Computed values

formula  space group  theory  lattice constant a [Å]  unit-cell edge length b [Å]  length of lattice vector c [Å]  ρ [g cm⁻³]  average distance from each atom to its closest neighbor [Å]
Rb2PdF3Cl  Amm2  r2SCAN meta-GGA  3.805  9.938  8.305  3.911  2.270